DFT results

Formula  Case  Method  Remark  avg. NN bond length at the O atom [Å]  Smallest interatomic separation between O and its nearest neighbors (NN) [Å]  Length of the longest bond between oxygen and its nearest neighbours [Å]  Magnitude of the O off-centring from the lattice site [Å]  net magnetisation per impurity atom [μ_B]  ⟨dNN⟩ of the replaced atom in the pure host [Å]
AlAs (F-43m) at a substitutional O doping level of 6.8×10²⁰ cm⁻³ (As-site dopant fraction x = 3.12%)  periodic array of neutral dopants, at the undoped r2SCAN lattice, site symmetry 3m  r2SCAN meta-GGA  not checked against measurements  2.254  1.913  3.277  0.71  1  2.459
AlAs (F-43m) with O on 6.25% of the As sites (1.4×10²¹ cm⁻³)  periodic array of neutral dopants, at the undoped r2SCAN lattice, site symmetry 3m  r2SCAN meta-GGA  not checked against measurements  2.247  1.919  3.231  0.69  0.98  2.459